Computed values

When a C atom (bonded to 2 H, C and S) of intact adsorbed EtSH on chlorinated rutile TiO2(110), with 2.6 terminal Cl and 2.6 bridging Cl per nm² (surface coverage 0.87 nm⁻²) is calculated with PBEsol ΔSCF on r2SCAN+rVV10 geometries (remark: its lab check passed, but had no case like this), the core-level C 1s binding energy (from the vacuum level of the adsorbate-free surface, calibrated to one measured line) is 291.11 eV.
When silicon diffusion along the Σ9 (114)[1-10] symmetric tilt grain boundary in bcc W is calculated with RPBE (remark: the same calculation in r2SCAN missed its lab check; may depend on the cell's width), the activation energy including any defect formation (along [22-1]) is 4.56 eV, the activation energy in the easiest direction minus the bulk's is -2.78 eV and the activation energy in the easiest direction minus the bulk's, plus the segregation energy is -4.31 eV.
When vacancy-assisted Pd migration in orthorhombic TiSi2 (#63) (substituting for Si, with an Si vacancy partner, cell setting a < c < b) is calculated with r²SCAN (remark: not checked against measurements), the solute-vacancy binding energy (positive if they attract) is -0.24 eV.
We ran rev-vdW-DF2//r2SCAN+rVV10 on the InP(110) surface carrying 12.2 adsorbed iodine atoms per nm², with no adsorbates beforehand (surface area of 1.47 nm² per cell) (remark: a lower structure may exist; a rebuilt layer, which a real surface needn't reach; r2SCAN+rVV10 missed its lab check on level shifts) and found that its shift of the vacuum level from the unmodified surface (against the potential deep in the slab) is 0.85 eV.
When Al on Zn's site next to a vacancy of Zn in zinc-blende ZnS (F-43m) (charge -1, Cs symmetry) is calculated with PBEsol at r2SCAN's lattice (remark: the defect has a further local mode, which wasn't calculated), the mean distance from Al to 4 S neighbours (for the defect's Al, 64-site cell, one k-point) is 2.287 Å.
We ran HSE06-D3//r2SCAN+rVV10 on Sn(NMe2)4 adsorbed on hydroxylated rutile SnO2(110), with 4.7 terminal OH and 4.7 bridging OH per nm² (molecularly adsorbed at 0.78 per nm²) (remark: not checked against measurements; depends on the slab's thickness; at best metastable, as a reacted form is lower in r2SCAN+rVV10) and found that its adsorption energy (negative if bound) is -1.05 eV.
We ran GGA-PBEsol on rocksalt MgO with 2 Sc_Mg and 2 Li_Mg per 16 f.u. (lowest-energy configuration found, relaxed to zero stress, space group C2/m) (remark: not checked against measurements) and found that its calculated band gap is 4.54 eV.
When C migration by the interstitial mechanism in TaSi2 (P6222) (in the slowest direction, within the (001) plane) is calculated with RPBE + harmonic transition-state theory on rescaled r2SCAN geometries and vibrations (remark: not checked against measurements; most of the impurity would be trapped at vacancies, so a measured diffusivity would be lower), the log10 of the diffusivity in m²/s (100 °C) is -15.3, the log10 of the diffusivity in m²/s (400 °C) is -11.3, the log10 of the diffusivity in m²/s (800 °C) is -9.3, the activation energy of diffusion (Arrhenius slope at 400 °C) is 0.69 eV and the log10 of the diffusion prefactor D0 in m²/s (400 °C) is -6.1.
We ran LDA on monoclinic Hf0.5Zr0.5O2 (P21/c) alloyed with Sn at 6.25% of the metal sites (coherent with the (111) plane of the polar phase at +2% biaxial strain, in its own most stable orientation, one SQS supercell (Hf15Zr15Sn2O64)) (remark: not checked against measurements) and found that its calculated band gap (counting any defect levels) is 3.79 eV.
We ran r²SCAN on an O atom (bonded to 2 In and 2 Zn; 3.80 Å from the defect) at interstitial H (charge +1; as a hydroxyl; nearest metals Zn at 2.4 Å, Zn at 2.4 Å, In at 2.5 Å, In at 2.6 Å and In at 2.7 Å) in amorphous In-Ga-Zn oxide (In:Ga:Zn = 2:1:3) (remark: not checked against measurements; a learned potential made the glass; without the cell's charged background, about 0.2 eV higher per unit of positive charge; with the core hole its sign may differ) and found that its initial-state O 1s binding-energy shift (relative to its element's mean in the defect-free film) is -0.32 eV and its initial-state O 1s binding-energy shift (relative to the same atom without the defect) is 0.34 eV.
When the nearest metal to an H on metal at an O vacancy holding two H (charge 0) in amorphous indium gallium oxide with an atomic In:Ga ratio of 2:1 is calculated with LAK ΔSCF on r2SCAN geometries (remark: not checked against measurements; a learned potential made the glass; some sites aren't minima in HSE06; some sites include a lasting rearrangement of the glass), the core-level In 3d binding-energy shift (relative to its element's mean in the defect-free film, mean over 7 sites where that is In) is 0.05 eV, the core-level In 3d binding-energy shift (relative to its element's mean in the defect-free film, lowest of 7 sites where that is In) is -0.20 eV, the core-level In 3d binding-energy shift (relative to its element's mean in the defect-free film, highest of 7 sites where that is In) is 0.42 eV, the scatter (1σ) of the core-level In 3d binding-energy shift (over 7 sites where that is In) is 0.24 eV, the core-level In 3d binding-energy shift (relative to its element's mean in the defect-free film, mean over the 3 sites where it's bonded to 4 O and 1 H) is -0.12 eV and the core-level In 3d binding-energy shift (relative to its element's mean in the defect-free film, mean over the 4 sites where it's bonded to 5 O and 1 H) is 0.17 eV.
When the reaction Ru(C2H5)Cp(CO)2* → Ru(cyclo[CCHCHCHCH])(C2H5)(CO)2* + H* on Ru(0001) precovered with 10.1 O per nm² (in-plane cell area 1.59 nm²) is calculated with r2SCAN+rVV10//rev-vdW-DF2 (remark: the same calculation in rev-vdW-DF2 missed its lab check on clean surfaces' barriers), the activation barrier from the adsorbed reactant is 1.51 eV.